DFT results

When Al2BiAs [I-42d, no. 122] (at 300 K) is calculated with r²SCAN+rVV10, the κ_lat is 19 W/(m K), the lattice thermal conductivity without isotope scattering is 19 W/(m K), the lattice thermal conductivity of a polycrystal with 100 nm grains is 6.0 W/(m K), the lattice contribution to the thermal diffusivity is 14 mm²/s, the constant-volume heat capacity is 1.40 MJ/(m³ K) and the heat-capacity-weighted relative anharmonic linewidth (% of phonon frequency) is 0.35.